First-principles data

crystal & space group & case & theory & remark & result \\
\hline
reaction Ir(MeCp)(chd)* + O* → Ir(cyclo[CH2CHCHCHCHCH])(MeCp)* + OH* on Ir(111) & - & chd: 1,3-cyclohexadiene & RPBE//rev-vdW-DF2 & - & energy barrier measured from the isolated adsorbed reactants 0.84 eV \\
Mo (110), bare & - & reaction SiPh(OMe)3 → SiPh(OMe)2* + OMe* (SiPh(OMe)3 = trimethoxy(phenyl)silane), 1.12 nm² supercell & r2SCAN+rVV10 & this method missed its lab check on barriers; crowded by its periodic images & activation energy from the adsorbed state 0.51 eV; apparent activation energy relative to the separated reactants -3.98 eV \\
InGaZnO$_4$ in the amorphous state & - & O atom (bonded to 1 In, 2 Ga and 1 Zn; 3.23 Å from the defect) at an O vacancy (charge +2; the missing O was bonded to 3 In and 1 Ga; nearest metals Ga at 2.1 Å, In at 2.3 Å, In at 2.4 Å, In at 2.5 Å and Zn at 3.1 Å) & DFT (r2SCAN) & not checked against measurements; a learned potential made the glass; includes a lasting rearrangement of the glass; without the cell's charged background, about 0.2 eV higher per unit of positive charge; with the core hole its sign may differ & initial-state chemical shift of the O 1s binding energy from its mean in the defect-free film 0.47 eV; O 1s binding energy shift without final-state effects, relative to the same atom in the absence of the defect -0.01 eV \\
metal-insulator-metal stack (amorphous Al$_2$O$_3$, TiN(001) electrodes, O excess of 5.2 atoms/nm²) & - & O atom (bonded to 3 Al at 1.75 to 1.88 Å; 3.6 Å into the amorphous Al2O3 from the electrode's outer plane) in a stack & r2SCAN ΔSCF & atoms' shifts narrowly missed their lab check; one small model of the interface; the stack has a lower, rebuilt form; the shift's zero is unsure by a few tenths of an eV & ΔE$_B$(O 1s) relative to the a-Al$_2$O$_3$ average taken 3–5.5 Å from the metal electrode -0.75 eV \\
bare (0001)-oriented ruthenium surface & - & C atom (bonded to 3 F and C) of intact adsorbed CF3COOH, 0.99 nm⁻² coverage & PBEsol ΔSCF on r2SCAN+rVV10 geometries & not checked against measurements & chemical shift of the carbon 1s binding energy relative to C with 3 F and one C as neighbours in CF$_3$COOH vapour after adding the work function of the surface without adsorbate -2.86 eV \\
third transition state in the aqueous cleavage of the Si-O bond of SiF3-OSiH3 (a cluster model of SiO2) by water (helped by H3PO4) & - & 3 further explicit waters, etchant at 1 mol/L, associative path; at this point: H transfer & ωB97M-V/SMD//B3LYP-D4 & - & Wiberg index of the scissile Si–O bond to the leaving group 0.46; q$_{IAO}$(central Si) 2.02 e; IAO charge on the leaving O -0.92 e \\
amorphous SiO$_2$ with 4.1 OH per 100 Å² of surface & - & reaction OH* + PhSH → SPh* + H2O (PhSH = benzenethiol), in-plane cell area 1.45 nm², pressure of the gas 10 Pa & transition-state theory on optB88-vdW//r2SCAN+rVV10 & r2SCAN+rVV10 missed its lab check on sticking probabilities; one patch of a glass that a learned potential made; the slab has a lower form & log10 of the site-normalized net reaction rate in s⁻¹ at 150 °C, with competing channels neglected -12.2; log10 of the site-normalized net reaction rate in s⁻¹ at 250 °C, with competing channels neglected -10.2; log10 of the site-normalized net reaction rate in s⁻¹ at 350 °C, with competing channels neglected -8.9; log10 of the site-normalized net reaction rate in s⁻¹ at 450 °C, with competing channels neglected -8.0 \\
barium interstitial in amorphous SiO$_2$ & - & charge 0 e, most stable site in each amorphous cell, cell-averaged & HSE06 on r2SCAN geometries & not checked against measurements; a learned potential made the glass & solution energy referenced to the isolated Ba atom -2.32 eV \\
a free-standing (112) film of 8 cation layers cut from tetragonal (P42/nmc) Hf0.5Zr0.5O2 & - & indexed on a 3.6 × 3.6 × 5.2 Å cell, Hf and Zr in alternate planes, with 1 × (3 O replaced by 2 N) on each face per 37 Å² cell & HSE06 on r2SCAN+rVV10 geometries & not checked against measurements; it may have no barrier to the lower form; only metastable; the k-mesh can miss a band edge & electron affinity E$_{ea}$ of the termination with the higher vacuum energy, using the bulk conduction band edge 0.95 eV; depth of the bulk conduction band minimum below vacuum on the lower-vacuum-level side 0.87 eV \\
diamond-cubic Ge & Fd-3m & C on Ge's site next to P on Ge's site, at the measured lattice, charge -1, atom: P with 3 Ge at 2.36 to 2.37 Å, part of the defect & HSE06 ΔSCF on r2SCAN geometries & such values missed their lab check, which had only other elements; one k-point can split like atoms by about 0.3 eV & P 2p binding energy minus that of phosphorus substituting for germanium in charge state +1 -1.44 eV \\
the gas-phase dissociative ionization e⁻ + SiMe2(OMe)2 → SiMe(OMe)2⁺ + CH3 + 2 e⁻ & - & - & CCSD(T)//ωB97X-D3(BJ) & not checked against measurements & thermochemical threshold at 0 K 10.00 eV \\
cluster of 4 Pt atoms on the clean (100) surface of distorted cubic TaN & - & lowest-energy isomer identified, without surface reaction & DFT (PBEsol) & the same calculation in r2SCAN+rVV10 missed its lab check; rests on an intact structure that is metastable against reacting with the surface; the program warned about an electronic state; a soft, vacancy-free slab, unlike the real crystal & E$_b$ = (E$_{slab}$ + n E$_{atom}$ − E$_{cluster}$/slab)/n 5.76 eV \\
pair of neutral Ga and Hf atoms in vacuum & - & lowest-lying state found, measured from the free-atom dissociation limit & scalar-relativistic ωB97M-V & not checked against measurements & interatomic potential at 0.8 Å 444.2 eV; interatomic potential at 0.9 Å 268.5 eV \\
cubic Cu & Fm$\bar{3}$m & ledge along [010] on the (100)-oriented surface, vicinal model: unreconstructed (301), single-height steps, terrace width = 5.3 Å & RPBE on rescaled PBEsol geometries & the same calculation in r2SCAN+rVV10 missed its lab check & formation energy per step-edge period 244 meV; E$_{step}$ per unit length 66.5 meV/Å \\
gaseous Ru(acac)2 & - & name: bis(acetylacetonato)ruthenium & ωB97X-D3(BJ) & - & central atom–ligand distance d(Ru–O) 2.012 angstrom; smallest O–Ru–O valence angle 88 °; max. bond angle O-Ru-O 180 ° \\
tetragonal (P42/nmc) ZrO2 with uncompensated vacancies on 1.56% of the O sites & - & stress-free, Zr32O63 cell & DFT-LDA & the same calculation in r2SCAN+rVV10 missed its lab check & relative energy with respect to the ferroelectric Pca2_1 phase 8.1 meV per formula unit \\
bare Si(100) slab with p(2×2) dimer buckling & - & Br atom (bonded to Si of the surface) of reacted SiBr4 (split into Br3Si (on Si) and Br (on Si)), 0.85 nm⁻² coverage & r2SCAN ΔSCF on r2SCAN+rVV10 geometries & not checked against measurements; other products may be lower & Br 3d5/2 binding energy minus that of Br bonded to Si in gaseous SiBr$_4$ -2.37 eV; Br 3d5/2 CLS in the initial-state approximation, relative to Br bonded to Si in isolated SiBr$_4$ molecules -0.47 eV; final-state component ΔE$_{final}$ of the Br 3d5/2 shift from Br bonded to Si in SiBr$_4$ gas -1.90 eV \\
gaseous Y(OH)3⁺ & - & doublet, cation of: trihydroxoyttrium & ωB97X-D3(BJ) & - & Hirshfeld charge of the yttrium atom 1.27 e; minimum q$_{Hirshfeld}$ among the OH ligands -0.22 e; max. Hirshfeld charge per OH ligand -0.02 e; Y Hirshfeld spin population -0.02; minimum Hirshfeld spin population on an OH ligand 0.00; maximum Hirshfeld spin population on a single hydroxo ligand 0.51 \\
(10$\bar{1}$0) surface of fluorinated wurtzite-type ZnO, 11.9 F atoms/nm² & - & ligand transfer F* + Ga(CH3)3 → CH3* + GaF(CH3)2, which hands CH3 to a top Zn atom (originally bonded to 4 F and 1 O), 1.34 nm² surface cell & transition-state theory on r2SCAN+rVV10 & this method missed its lab check on barriers; a higher saddle may lie on the way; a lower path may exist; the barrier may be largely the molecule's release from another site; the products lie above the transition state; the surface is metastable, as it has a lower form & log10 of the kinetic constant in s⁻¹ for the adsorbed molecule passing over the barrier at 150 °C 9.1; log10 of the kinetic constant in s⁻¹ for the adsorbed molecule passing over the barrier at 250 °C 9.7; log10 of the kinetic constant in s⁻¹ for the adsorbed molecule passing over the barrier at 350 °C 10.1 \\
RuSi & Pm-3m & Ti on Ru's site & RPBE + defect scattering theory & not checked against measurements; it's magnetic in only some functionals & residual resistivity per atomic percent in the dilute limit 40.1 μΩ cm per at.% \\
monoclinic HfO$_2$ & - & $\mathrm{Vac_{O}}$-$\mathrm{In_{Hf}}$ pair, on O bonded to 3 Hf at 2.08 Å on average, magnetization 1 μB per cell at charge 0 and 0 μB per cell at charge -1 & DFT (r2SCAN) & one charge is never the lowest (negative U) & mass-weighted displacement ΔQ between charge states 0 and -1 6.83 amu^½ Å; max. atomic displacement, 0/-1 0.61 angstrom \\
a-In–Ga–Zn–O with cation ratio In:Ga:Zn = 2:1:2 & - & O atom (bonded to 1 In, 1 Ga and 2 Zn at 1.87 to 2.26 Å), no defects, quench #4 & r2SCAN with semicore states & such values missed their lab check; a learned potential made the glass & oxygen-17 quadrupolar coupling C_Q 2.17 MHz \\
a single Cu adatom on Ta(110) with Pb in a quarter of its top layer & - & - & transition-state theory on r2SCAN+rVV10 & not checked against measurements; the added element's arrangement is assumed; the prefactor is assumed, and may be tenfold off & rate constant k$_{ex}$(25 °C) per path for exchange with a surface atom 0.0077 s⁻¹; rate constant k$_{ex}$(100 °C) per path for exchange with a surface atom 6.5 s⁻¹; rate constant k$_{ex}$(250 °C) per path for exchange with a surface atom 14000 s⁻¹; rate constant k$_{ex}$(400 °C) per path for exchange with a surface atom 990000 s⁻¹ \\
Pt(111) with its terrace covered by 0.9 Cl per nm² & - & etch step *Pt + *Cl → PtCl(g) (the Pt is an adatom, and takes Cl from the terrace), 1.07 nm² surface cell & r2SCAN+rVV10 & its electronic state is in doubt; the saddle may be that of another motion & transition-state Bader charge of the reacting Cl atom -0.39 e \\
intermediate in the aqueous cleavage of the Si-N bond of Si(NH2)2(OH)-N(SiH3)2 (a cluster model of silicon nitride) by OH⁻ & - & 3 further explicit waters, etchant at 1 mol/L, associative path; at this point: adduct & ωB97M-V/SMD//B3LYP-D4 & - & Wiberg index of the scissile Si–N bond to the leaving group 0.65; q$_{IAO}$(central Si) 1.74 e; IAO charge on the leaving N -1.32 e \\
zinc blende Ga$_{0.75}$Sc$_{0.25}$N doped with 8.33% Gd on the cation sites & - & zero pressure, one Ga$_{32}$Sc$_{12}$Gd$_4$N$_{48}$ SQS & DFT-LDA & not checked against measurements & a 4.607 angstrom \\
a-In–Ga–Zn–O with cation ratio In:Ga:Zn = 3:1:2 & - & O atom (neighbours Zn at 1.88 Å (which has 4 O), Zn at 1.91 Å (4 O), In at 2.14 Å (6 O)), no defects, quench #2 & r2SCAN ΔSCF & not checked against measurements; a learned potential made the glass & O 1s core-level binding energy shift relative to the O average in the defect-free film -0.21 eV \\
dissociation of adsorbed AlH$_2$(N(CH$_3$)$_2$) into adsorbed AlH$_2$ and adsorbed N(CH$_3$)$_2$ on W(110) & - & - & rev-vdW-DF2 & this method missed its lab check & reaction barrier measured from the adsorbed reactant 0.50 eV; apparent activation energy relative to the gas-phase reactant -2.94 eV \\
4H-SiC & - & $\mathrm{B_{i}}$, 4H polytype, charge 0, spin 1/2, about Cs symmetry, nucleus: C with 4 Si at 1.88 to 1.91 Å, 2.99 Å from the atom with the most spin & hybrid DFT (HSE06) & this charge is never the stable one & isotropic HFCC for ¹³C 11.0 MHz; axial component b of the carbon-13 hyperfine tensor (A∥ = a + 2b) 0.97 MHz; spin-up minus spin-down electron count in the atom's Voronoi cell 0.008 electrons; PAW-sphere s spin population of the atom 0.002 electrons; net p-electron spin within the atom's projector augmented-wave sphere 0.002 electrons \\
orthorhombic CsHg$_2$ & Imma & crystal structure from r²SCAN, cell edges a, b, c in order of increasing length & hybrid DFT (HSE06) & - & product of bulk resistivity and electron mean free path for current along a, with constant mean free path 24.4 ×10⁻¹⁶ Ω m²; resistivity–mean free path product for transport along b, constant-λ approximation 30.9 ×10⁻¹⁶ Ω m²; ρ₀λ product along c (constant mean free path approximation) 36.3 ×10⁻¹⁶ Ω m²; product of bulk resistivity and electron mean free path ρ$_{0λ}$ (constant λ, conductivity averaged over directions) 29.7 ×10⁻¹⁶ Ω m² \\
dissociation of adsorbed CH$_3$NH$_2$ into adsorbed CH$_2$NH$_2$ and H on Ni(111) & - & - & RPBE//rev-vdW-DF2 & not checked against measurements & reaction energy E$_{rxn}$, non-interacting separate adsorbates 0.38 eV \\
vacancy-compensated Fe-doped Pca2₁ HfO$_2$, Fe on 6.25% of cation sites and vacancies on 1.56% of O sites & - & zero pressure, one Hf$_{30}$Fe$_2$O$_{63}$ SQS & r2SCAN+rVV10 & not checked against measurements & one third of the trace of the optical dielectric tensor 4.83 \\